Computed values

[HSE06] monoclinic HfO2 (P21/c), Vac_O–Ba_Hf pair, charge -3, spin 1/2, on the O site with 3 Hf at a mean 2.08 Å, about C1 symmetry, nucleus: Hf with 6 O at 2.02 to 2.32 Å, 3.25 Å from the atom with the most spin (remark: hardly checked against measurements for such a metal; the orbital term is left out, and may be large; the isotropic part lacks core polarization): isotropic ¹⁷⁷Hf hyperfine coupling a = 10.3 MHz, axial ¹⁷⁷Hf hyperfine coupling b (A∥ = a + 2b) = 4.20 MHz